{"compound": "4H-SiC–amorphous Tb₂O₃ interface", "method": "dielectric-dependent PBE0", "remark": "a learned potential made the glass; 4f levels left out", "calculated electronic band gap of the insulating layer [eV]": 5.16}
{"compound": "BaNb₂O₆(010) (C222₁) covered by CuGaS₂(110) (I4̄2d)", "method": "r²SCAN+rVV10", "ideal work of separation (W_sep) [J m-2]": 0.795, "shortest distance across the interface [angstrom]": 1.90, "interface dipole potential step ΔV [eV]": 1.53}
{"compound": "Zr(0001) (P6₃/mmc) contact to Li₃As(0001) (P6₃/mmc)", "method": "r²SCAN+rVV10 with HSE06 band edges", "remark": "this method failed a lab check: a barrier's change between two metals on one substrate", "n-type Schottky barrier height [eV]": -0.345, "p-type Schottky barrier height [eV]": 1.43}
{"compound": "Ru(0001) (P6₃/mmc) covered by TiH₂(101) (I4/mmm)", "method": "r²SCAN+rVV10", "ideal work of separation (W_sep) [J m-2]": 3.86, "shortest distance across the interface [angstrom]": 1.83, "contact potential difference [eV]": -1.01}
{"compound": "Fe(100) (Im3̄m) covered by LaTe(100) (Fm3̄m)", "method": "r²SCAN+rVV10", "ideal work of separation (W_sep) [J m-2]": 1.46, "shortest distance across the interface [angstrom]": 2.41, "contact potential difference [eV]": -0.914}
{"compound": "Fm-3m Na2Se(111) on F-43m InP(111)B, fit 2", "method": "r²SCAN+rVV10 with HSE06 band edges", "VBO (Na₂Se relative to InP) [eV]": -1.30, "CBO (Na₂Se relative to InP) [eV]": 0.267}
{"compound": "MoGe₂(100) (Pnma) covered by Mg(0001) (P6₃/mmc), lattice match 3", "method": "r²SCAN+rVV10", "ideal work of separation (W_sep) [J m-2]": 1.93, "shortest distance across the interface [angstrom]": 2.53, "contact potential difference [eV]": -1.06}
{"compound": "Ca₃WO₆(001) (P2₁/c) covered by Ti₂O(011̄1) (P3̄m1)", "method": "r²SCAN+rVV10", "remark": "this method failed a lab check: work of separation", "ideal work of separation (W_sep) [J m-2]": 2.51}
{"compound": "Pb₂O₃(102̄) (P2₁/c) covered by SrAg₅(101̄0) (P6/mmm)", "method": "r²SCAN+rVV10", "shortest distance across the interface [angstrom]": 2.20, "interface dipole potential step ΔV [eV]": -1.35}
{"compound": "MoTe2 on PbI2", "method": "r²SCAN+rVV10 with HSE06 band edges", "remark": "this method failed a lab check: barrier for holes", "VBO (PbI₂ relative to MoTe₂) [eV]": -1.72}
{"compound": "Pmc21 ScAlN2(110) [wurtzite (10-10)] on P-4m2 InGaP2(100) [zincblende (110)]", "method": "r²SCAN+rVV10 with HSE06 band edges", "VBO (ScAlN₂ relative to InGaP₂) [eV]": -1.40, "CBO (ScAlN₂ relative to InGaP₂) [eV]": 1.03}
{"compound": "CuSc₂Se₄", "space_group": "No. 227", "method": "r²SCAN", "total magnetic moment per atom [μB/atom]": 0.00}
{"compound": "SrH₂(001) (Pnma)/ZrSiO₄(100) (I4₁/amd) interface", "method": "r²SCAN+rVV10 with HSE06 band edges", "VBO (SrH₂ relative to ZrSiO₄) [eV]": 2.58, "CBO (SrH₂ relative to ZrSiO₄) [eV]": 0.304}
{"compound": "TiSi₂(111) (Fddd) covered by Pt(111) (Fm3̄m), lattice match 3", "method": "r²SCAN+rVV10", "ideal work of separation (W_sep) [J m-2]": 4.14, "shortest distance across the interface [angstrom]": 2.23, "contact potential difference [eV]": 1.31}
{"compound": "F-43m InSb(110) on P-4m2 AlGaAs2(112) [zincblende (110)]", "method": "r²SCAN+rVV10 with HSE06 band edges", "VBO (InSb relative to AlGaAs₂) [eV]": 0.587, "CBO (InSb relative to AlGaAs₂) [eV]": -1.07}
{"compound": "Sr₂ZnN₂(001) (I4/mmm) covered by Pd(100) (Fm3̄m), lattice match 2", "method": "r²SCAN+rVV10", "shortest distance across the interface [angstrom]": 2.13, "interface dipole potential step ΔV [eV]": 3.54}